With r2SCAN+rVV10, we obtain for amorphous silicon magnesium oxynitride (Si0.7Mg0.3O1.258N0.295) (remark: a learned potential made the glass) a density of 2.694 g/cm³, a Young's modulus of elasticity of 102 GPa, an average cation CN of 4.17, an average distance between bonded atoms of 1.782 Å and a formation energy of -2.56 eV atom⁻¹. With r2SCAN+rVV10, we obtain for amorphous hafnium aluminum oxynitride (Hf0.73Al0.27O0.932N0.622) (remark: a learned potential made the glass) a density of 8.517 g/cm³, a Young's modulus of elasticity of 165 GPa, an average cation CN of 5.55, an average distance between bonded atoms of 2.072 Å and a formation energy of -2.75 eV atom⁻¹. Calculations on a-Al0.5Mg0.26Si0.24O1.49 with a learned potential yield a density of 2.730 g/cm³, an atomic number density of 81.24 atoms/nm³ and an average cation coordination of 4.353. Calculations on a-Hf0.69Si0.23Al0.08O1.96 with r2SCAN+rVV10 (remark: a learned potential made the glass) yield a density of 7.402 g/cm³, a Young's modulus of elasticity of 131 GPa, an average cation CN of 5.66, an average distance between bonded atoms of 2.009 Å and a formation energy of -3.49 eV atom⁻¹. With r2SCAN+rVV10, we obtain for a-ZnSnOx (Zn:Sn = 57:43) (remark: a learned potential made the glass) a density of 6.214 g/cm³, a Young's modulus of elasticity of 115 GPa, an average cation CN of 5.01, an average distance between bonded atoms of 2.034 Å and a formation energy of -1.68 eV atom⁻¹. With r2SCAN+rVV10, we obtain for a-Zr0.87Si0.07Al0.06O1.97 (remark: a learned potential made the glass) a density of 5.316 g/cm³, a Young's modulus of elasticity of 144 GPa, an average cation CN of 6.46, an average distance between bonded atoms of 2.115 Å and a formation energy of -3.58 eV atom⁻¹. With r2SCAN+rVV10, we obtain for amorphous Ge34Sb15Te51 (remark: a learned potential made the glass) a density of 5.653 g/cm³, a Young's modulus of elasticity of 26.8 GPa, a CN_avg of 2.92, an average distance between bonded atoms of 2.763 Å and a formation energy of 0.0478 eV atom⁻¹. Calculations on amorphous silicon aluminum oxynitride (Si0.63Al0.37O0.87N0.63) with r2SCAN+rVV10 (remark: a learned potential made the glass) yield a density of 2.912 g/cm³, a Young's modulus of elasticity of 161 GPa, an average cation CN of 4.10, an average distance between bonded atoms of 1.748 Å and a formation energy of -2.16 eV atom⁻¹. With r2SCAN+rVV10, we obtain for a-In0.45Sn0.27W0.16Ga0.12O1.88 (remark: a learned potential made the glass) a density of 6.659 g/cm³, a Young's modulus of elasticity of 96.0 GPa, an average cation CN of 5.54, an average distance between bonded atoms of 2.060 Å and a formation energy of -1.90 eV atom⁻¹. With r2SCAN+rVV10, we obtain for a-Sr0.47Zr0.38Hf0.15O1.53 (remark: a learned potential made the glass) a density of 5.434 g/cm³, a Young's modulus of elasticity of 77.8 GPa, an average cation CN of 6.13, an average distance between bonded atoms of 2.329 Å and a formation energy of -3.49 eV atom⁻¹. Calculations on amorphous hafnium zirconium oxide (Hf0.87Zr0.13O2) with r2SCAN+rVV10 (remark: a learned potential made the glass) yield a density of 8.921 g/cm³, a Young's modulus of elasticity of 149 GPa, an average cation CN of 6.47, an average distance between bonded atoms of 2.113 Å and a formation energy of -3.71 eV atom⁻¹. With r2SCAN+rVV10, we obtain for a-Sn0.62In0.27Ga0.06Si0.05O1.84 (remark: a learned potential made the glass) a density of 6.380 g/cm³, a Young's modulus of elasticity of 111 GPa, an average cation CN of 5.72, an average distance between bonded atoms of 2.069 Å and a formation energy of -1.82 eV atom⁻¹. Calculations on a-ZnInOx (Zn:In = 67:33) with r2SCAN+rVV10 (remark: a learned potential made the glass) yield a density of 6.142 g/cm³, a Young's modulus of elasticity of 93.9 GPa, an average cation CN of 4.58, an average distance between bonded atoms of 2.056 Å and a formation energy of -1.61 eV atom⁻¹. Calculations on a-Hf0.33La0.26Al0.24Y0.17O1.66 with r2SCAN+rVV10 (remark: a learned potential made the glass) yield a density of 6.582 g/cm³, a Young's modulus of elasticity of 118 GPa, an average cation CN of 6.06, an average distance between bonded atoms of 2.213 Å and a formation energy of -3.66 eV atom⁻¹. Calculations on a-Zr0.54Ta0.24Ti0.22O2.12 with r2SCAN+rVV10 (remark: a learned potential made the glass) yield a density of 5.852 g/cm³, a Young's modulus of elasticity of 122 GPa, an average cation CN of 6.14, an average distance between bonded atoms of 2.060 Å and a formation energy of -3.41 eV atom⁻¹. With r2SCAN+rVV10, we obtain for amorphous Si92Ca8 oxynitride with 75% N (remark: a learned potential made the glass) a density of 2.924 g/cm³, a Young's modulus of elasticity of 198 GPa, an average cation CN of 4.17, an average distance between bonded atoms of 1.810 Å and a formation energy of -1.53 eV atom⁻¹. With r2SCAN, we obtain for amorphous Fe0.64B0.28W0.08 alloy (remark: a learned potential made the glass) a density of 8.594 g/cm³, a CN_avg of 11.9, an average distance between bonded atoms of 2.441 Å and a formation energy of 0.0331 eV atom⁻¹. With r2SCAN+rVV10, we obtain for a-Zn0.53Ga0.39Sn0.08O1.27 (remark: a learned potential made the glass) a density of 5.568 g/cm³, a Young's modulus of elasticity of 104 GPa, an average cation CN of 4.48, an average distance between bonded atoms of 1.957 Å and a formation energy of -1.77 eV atom⁻¹. Calculations on a-Se0.52Sb0.35S0.13 with r2SCAN+rVV10 (remark: a learned potential made the glass) yield a density of 4.932 g/cm³, a Young's modulus of elasticity of 20.4 GPa, an average distance between bonded atoms of 2.602 Å and a formation energy of -0.148 eV atom⁻¹. Calculations on a-Sb0.48Te0.27Se0.15Ge0.1 with r2SCAN+rVV10 (remark: a learned potential made the glass) yield a density of 5.718 g/cm³, a Young's modulus of elasticity of 24.4 GPa, a CN_avg of 2.81, an average distance between bonded atoms of 2.789 Å and a formation energy of 0.00702 eV atom⁻¹. Calculations on amorphous Zr49Sr30Y15Al6 oxide with r2SCAN+rVV10 (remark: a learned potential made the glass) yield a density of 4.926 g/cm³, a Young's modulus of elasticity of 98.5 GPa, an average cation CN of 6.19, an average distance between bonded atoms of 2.277 Å and a formation energy of -3.57 eV atom⁻¹. Calculations on a-Si0.64Al0.25P0.11O1.93 with r2SCAN+rVV10 (remark: a learned potential made the glass) yield a density of 2.312 g/cm³, a Young's modulus of elasticity of 71.3 GPa, an average cation CN of 4.02, an average distance between bonded atoms of 1.641 Å and a formation energy of -2.94 eV atom⁻¹. With r2SCAN+rVV10, we obtain for a-Hf0.82La0.13Sr0.05O1.89 (remark: a learned potential made the glass) a density of 8.694 g/cm³, a Young's modulus of elasticity of 132 GPa, an average cation CN of 6.53, an average distance between bonded atoms of 2.192 Å and a formation energy of -3.73 eV atom⁻¹. Calculations on amorphous Si93Al7 oxynitride with 91% N with r2SCAN+rVV10 (remark: a learned potential made the glass) yield a density of 3.022 g/cm³, a Young's modulus of elasticity of 249 GPa, an average cation CN of 4.04, an average distance between bonded atoms of 1.745 Å and a formation energy of -1.24 eV atom⁻¹. Calculations on a-S0.46Te0.3Ge0.24 with r2SCAN+rVV10 (remark: a learned potential made the glass) yield a density of 3.793 g/cm³, a Young's modulus of elasticity of 15.7 GPa, a CN_avg of 2.50, an average distance between bonded atoms of 2.374 Å and a formation energy of -0.156 eV atom⁻¹. With r2SCAN+rVV10, we obtain for a-SiZrOx (Si:Zr = 93:7) (remark: a learned potential made the glass) a density of 2.414 g/cm³, a Young's modulus of elasticity of 66.2 GPa, an average cation CN of 4.07, an average distance between bonded atoms of 1.652 Å and a formation energy of -3.00 eV atom⁻¹. Calculations on amorphous hafnium zirconium oxide (Zr/(Hf+Zr) = 0.44) with r2SCAN+rVV10 (remark: a learned potential made the glass) yield a density of 7.721 g/cm³, a Young's modulus of elasticity of 149 GPa, an average cation CN of 6.51, an average distance between bonded atoms of 2.118 Å and a formation energy of -3.70 eV atom⁻¹. Calculations on amorphous Hf39Si33Zr28 oxide with r2SCAN+rVV10 (remark: a learned potential made the glass) yield a density of 5.875 g/cm³, a Young's modulus of elasticity of 109 GPa, an average cation CN of 5.45, an average distance between bonded atoms of 1.991 Å and a formation energy of -3.42 eV atom⁻¹. With r2SCAN+rVV10, we obtain for amorphous As27Sb13Se60 (remark: a learned potential made the glass) a density of 4.684 g/cm³, a Young's modulus of elasticity of 14.9 GPa, a CN_avg of 2.46, an average distance between bonded atoms of 2.500 Å and a formation energy of -0.0809 eV atom⁻¹. With r2SCAN+rVV10, we obtain for a-As0.5Te0.42Se0.08 (remark: a learned potential made the glass) a density of 5.195 g/cm³, a Young's modulus of elasticity of 19.5 GPa, a CN_avg of 2.54, an average distance between bonded atoms of 2.596 Å and a formation energy of 0.102 eV atom⁻¹. Calculations on amorphous Co0.62B0.33P0.05 alloy with r2SCAN (remark: a learned potential made the glass) yield a density of 7.723 g/cm³, a CN_avg of 11.6, an average distance between bonded atoms of 2.319 Å and a formation energy of -0.0773 eV atom⁻¹. With r2SCAN+rVV10, we obtain for a-Ti0.67Ta0.14Al0.12Nb0.07O2.04 (remark: a learned potential made the glass) a density of 4.713 g/cm³, a Young's modulus of elasticity of 127 GPa, an average cation CN of 5.64, an average distance between bonded atoms of 1.944 Å and a formation energy of -3.20 eV atom⁻¹.